Computed values

DSH run on Tl2LiAlH6 (Fm-3m) finished: optical absorption threshold at 10 per micron = 4.088 eV, R at 589 nm = 19.16 %, real refractive index (589 nm) = 2.557, k at 589 nm = 0.000, real refractive index (193 nm) = 2.200, k at 193 nm = 3.032